Computed values

r2SCAN on r2SCAN+rVV10 geometries predicts that the reaction Si-O + H2O → Si-OH + H-O of one molecule with one Si-O bond in amorphous ZrSiO4 (at one 1.67 Å bond picked as typical, with the attacked Si bonded to 4 O, and the leaving O to 1 Si and 2 Zr at angles of 126° and 129° to the bond) (remark: barely checked against measurements; a learned potential made the glass; other bonds change too; probably about 0.2 eV too low, to judge by coupled cluster on molecules; the search is unsure in glasses with a metal; includes the molecule's move from another atom, where it may react more easily; the attacked bond doesn't fully break) has an activation barrier ΔE‡ referenced to the molecule's most stable precursor state at the bond of 2.33 eV.
ωB97M-V/SMD//B3LYP-D4 gives the oxidation of the Ge–Si bond in the SiGe cluster model Ge(GeH3)2(OH)-SiH3 by HO2⁻ in water (3 additional explicit water molecules, 1 M etchant, stepwise oxidation) (remark: this method missed its lab check; a lower path may exist; ωB97M-V's barriers for Ge and SiGe are far above those from measured etch rates) a Gibbs free energy barrier at 25 °C (largest rise from the reactants or any preceding minimum) of 30.1 kJ/mol and a log10 k (Eyring, per bond, k in s⁻¹, 25 °C, 1 M etchant) of 7.5.
LDA predicts that wurtzite-type AlN with lanthanum substituted on 8.33% of the cation sites ((0001) film, +3% biaxial strain, one Al44La4N48 SQS, lowest-barrier unconstrained switching path found, 48 f.u.) (remark: not checked against measurements) has a ferroelectric switching barrier of 57.9 meV per formula unit.
HISS predicts that interstitial H near the interface of pseudomorphic Si on Si0.75Ge0.25(001) (1.3 Å into the Si from interface 1, bonded to 2 Si at charge +1, bonded to 1 Si at charge -1) (remark: one site in one model; a metastable level in HSE06; the same calculation in HSE06 missed its lab check) has a +1/0 trap level above the Si0.75Ge0.25 valence band edge of 0.94 eV and a 0/-1 trap level above the Si0.75Ge0.25 valence band edge of 0.73 eV.
PBEsol ΔSCF on r2SCAN geometries predicts that a Hf atom (bonded to 6 O at 1.99 to 2.28 Å; 3.2 Å into the monoclinic HfO2(010) from the electrode's outer plane) in a stack of monoclinic HfO2(010) between Pt(111) electrodes (remark: atoms' shifts narrowly missed their lab check; one small model of the interface; the shift's zero is unsure by a few tenths of an eV; the frozen core made Hf's shifts 21% too large in test molecules) has a Hf 4f core-level shift with respect to the mean binding energy 3–5.5 Å from the metal in m-HfO2(010) of -0.75 eV, an initial-state contribution to the Hf 4f core-level shift relative to the mean line position 3 to 5.5 Å from the metal in monoclinic HfO2(010) of -0.65 eV and a final-state (screening) contribution to the Hf 4f binding energy shift with respect to the average in monoclinic HfO2(010) at 3–5.5 Å from the metal of -0.10 eV.
r2SCAN gives an O atom (bonded to 1 In and 2 Ga; 3.23 Å from the defect) at an O vacancy holding two H (charge +2; as one H on metal and a hydroxyl; the missing O was bonded to 2 Ga and 1 Zn; nearest metals Ga at 1.7 Å, Zn at 1.9 Å, Ga at 2.5 Å, Ga at 3.1 Å and In at 3.5 Å) in amorphous In-Ga-Zn oxide (In:Ga:Zn = 1:3:2) (remark: such values missed their lab check; a learned potential made the glass) a NQCC C_Q for ¹⁷O of 4.66 MHz and a η (EFG) of 0.24.
r2SCAN+rVV10 predicts that the reaction H* + H* → H2(g) (recombinative desorption) at the two atoms of one dimer (Ge-H and Ge-H) on otherwise clean Si(001)-2×1 (2.36 nm² cell) (remark: other bonds change too; the surface rearranged as it relaxed) has a d(H–H) at the TS (bond formed) of 1.08 Å, a transition-state interatomic distance of the Ge–H bond broken in the reaction, smaller of two values of 1.70 Å, a transition-state interatomic distance of the Ge–H bond broken in the reaction, larger of two values of 1.98 Å and a ν_i(TS), lower bound of 1162 cm⁻¹.
PBEsol on HSE06 geometries gives an interstitial O atom complexed with a C-on-Si substitution in beta-Si3N4 (charge -1, spin 1/2, about C1 symmetry, nucleus: Si with 4 N at 1.71 to 1.74 Å, 1.71 Å from the atom with the most spin) (remark: this charge is never the stable one; the isotropic part lacks core polarization) an isotropic HFCC of ²⁹Si of 23.9 MHz and a ²⁹Si dipolar hyperfine coupling T (A∥ = a_iso + 2T) of -1.31 MHz.